Calculated properties

With r2SCAN+D4, we obtain for Te on the S site in GaPSSe$_3$ (space group P1, triclinic) (substituted fraction x = 1/6) a ΔE$_{sub}$ of 1.0 eV. With r2SCAN, we obtain for Ta on the Ca site (next to 6 Ge) in CaInGe (space group P6$_3$/mmc, hexagonal) (substituted fraction x = 1/12) a ΔE$_{sub}$ of 3.9 eV. With PET-OMat-S (machine-learned potential), we obtain for Ti on the Nb site (site 1 of 5) in Nb$_{14}$VPt (space group P4/mmm, tetragonal) (substituted fraction x = 1/28) a ΔE$_{sub}$ of 0.0 eV. Calculations on Cd on the Au site in Sr$_2$AuGa$_4$Ge$_3$ (space group P$\bar{4}$m2, tetragonal) (substituted fraction x = 1/4) with r2SCAN+SOC (remark: doubtful: it includes the strain energy of another functional's geometry) yield a ΔE$_{sub}$ of 0.9 eV.